Calculated properties

Crystal	Symmetry	System	Method	Calculated bandgap energy [eV]
HfV$_{2}$C$_{2}$Si	P3m1	-3.6% biaxial strain in the (0001) plane	AM05	0.00